Task: estimate the r²SCAN+rVV10 result for tetragonal LiFrPo [P4/nmm] (calculated at 300 K).
Answer: phonon frequency below which 50% of the heat is carried 24 cm^-1 and phonon frequency below which 90% of the heat is carried 55 cm^-1